According to DFT (r2SCAN), the (011) face of orthorhombic LaIr2B2 (space group Fddd, #70) has a work function of 2.6 eV.

According to DFT (r2SCAN), LiHg2AlO4 (space group P2/c) has a total magnetic moment per atom of 0.0 Bohr magnetons per atom.

At the DFT (r2SCAN) level, monoclinic CaAl2ThO6 (space group P2_1/m, #11) shows a ρ of 6.67 g/cc, a decomposition energy (negative if stable) of 28 meV atom⁻¹ and an atomisation energy per atom of 6.78 eV atom⁻¹.

According to DFT (r2SCAN), the (103) surface of LaRh2P2 (space group P4/nmm) has an E_surf of 1.1 J/m^2.

According to DFT (r2SCAN), the (-212) face of triclinic Li7AlNb2O10 (space group P-1, #2) has an E_surf of 0.9 J/m^2.

At the DFT (r2SCAN) level, the (100) face of tetragonal CsCuWTe4 (space group I-4, #82) shows an E_surf of 0.1 J/m^2.

At the DFT (r2SCAN) level, the (110) surface of Hf3Pt (space group Pm-3n) shows a work function of 3.3 eV.

At the rev-vdW-DF2 level, trigonal AgPdTe4 (space group P-3m1, #164) shows a formation energy from the elements of -0.1 eV atom⁻¹.

According to QSGW with the vertex, kyawthuite (BiSbO4) has an Eg (QSGW with vertex corrections) of 5.23 eV and a minimum direct band gap from QSGW with vertex corrections of 5.36 eV.

According to DFT (r2SCAN), orthorhombic Lu2O2Te (space group Pnma, #62) has a formation energy from the elements of -3.2 eV atom⁻¹.

According to G₀W₀@r²SCAN (with r²SCAN's spin-orbit coupling added), monoclinic TaNbO5 (space group C2, #5) has a calculated G0W0+SOC direct band gap of 4.57 eV and a calculated energy of the minimum direct gap above Eg in G₀W₀ with SO coupling of 0.12 eV.

According to DFT (r2SCAN), triclinic Na2Mo3S4 (space group P-1, #2) has a shear modulus G of 36 GPa and a Young's modulus of elasticity of 88 GPa.

At the r²SCAN+rVV10 level, the (010) surface of CaBiO2Cl (space group Cmcm) shows a valence band maximum below the vacuum level of 6.4 eV.

At the DFT (r2SCAN) level, tetragonal AuGaO2 (space group P4_2/mmc, #131) shows a total magnetic moment per atom of 0.0 Bohr magnetons per atom.

At the r²SCAN+rVV10 level, rhombohedral BaLa2Ga2Si3 (space group R-3m, #166) shows an average volume per atom of 25 Å^3/atom.

According to DFT (r2SCAN), the (001) face of monoclinic TlBa2ReO6 (space group P2_1/c, #14) has an adsorption energy of H2O calculated with this run's functional of -0.85 eV.

At the DFT (r2SCAN) level, Ni17Al12Si20 (space group I-43m) shows a formation energy from the elements of -0.5 eV atom⁻¹.

According to DD-RSH-CAM, tetragonal CuMgBeInTe4 (space group I-4, #82) has a calculated band gap energy Eg from DD-RSH-CAM of 2.31 eV.

According to r²SCAN+rVV10, GaAlN2 (space group P3m1) has a total magnetic moment per atom of 0.0 Bohr magnetons per atom.

At the DFT (r2SCAN) level, the (110) surface of Sc2ZrO (space group Cmmm) shows an E_surf of 1.6 J/m^2.

At the DFT (r2SCAN) level, trigonal Ti2NbN4 (space group P-3m1, #164) shows a calculated band gap of 0.0 eV.

At the DFT (r2SCAN) level, the (111) face of cubic FeGe shows an E_surf of 1.3 J/m^2.

According to r²SCAN+rVV10, tetragonal SnTe2 (space group I4/mcm, #140) has a ρ of 6.58 g/cc, a decomposition energy (negative if stable) of 90 meV atom⁻¹, an atomisation energy per atom of 2.93 eV atom⁻¹ and a DOS at the Fermi level of 0.07 per eV per atom.

According to DFT (r2SCAN), the (0001) face of hexagonal Fe3Sn has an E_surf of 1.5 J/m^2.

At the hybrid DFT (HSE06) level, orthorhombic CuF2 (space group Pnnm, #58) shows a calculated band gap of 4.2 eV.

At the DFT (r2SCAN) level, orthorhombic BiNb2O6 (space group Pmc2_1, #26) (remark: the magnetic order is undecided) shows a total magnetic moment per atom of 0.1 Bohr magnetons per atom.

At the hybrid DFT (HSE06) level, cubic La3NdO6 (space group Ia-3, #206) (remark: 4f levels left out) shows a calculated smallest valence-to-conduction band separation at the same k-point of 4.92 eV and a bandgap calculated with spin–orbit coupling (SOC) of 4.70 eV.

At the DFT (r2SCAN) level, orthorhombic Cd2As2Te (space group P222_1, #17) shows a bulk modulus K of 39 GPa.

According to r²SCAN+rVV10, the (310) face of tetragonal La4YON4 (space group I4/m, #87) has a work function of 1.8 eV.

At the DFT (r2SCAN) level, tetragonal Fe8B2Sb (space group P422, #89) shows a ρ of 7.50 g/cc, a decomposition energy (negative if stable) of 174 meV atom⁻¹, an atomisation energy per atom of 4.71 eV atom⁻¹ and a DOS at the Fermi level of 0.52 per eV per atom.

At the DFT (r2SCAN) level, orthorhombic Bi2GeO5 (space group Cmc2_1, #36) shows a total magnetic moment per atom of 0.0 Bohr magnetons per atom.

At the DFT (r2SCAN) level, Ta3C2S2 (space group P-3m1) shows a ρ of 10.19 g/cc, a decomposition energy (negative if stable) of 68 meV atom⁻¹, an atomisation energy per atom of 7.33 eV atom⁻¹ and a DOS at the Fermi level of 0.50 per eV per atom.